Crystal & Space group & Case & Theory & Remark & Surface energy [J/m²] \\
\hline
Ga$_3$NP$_2$(010) surface & Imm2, orthorhombic & t$_{film}$ = 21.9 Å & PBEsol+D3(BJ) & doubtful: it includes the strain energy of another functional's geometry & 1.22 \\
Sr2AuSb & Fm-3m & (110) surface, 11.0 Å film & PET-OMat-S (machine-learned potential) & - & 0.47 \\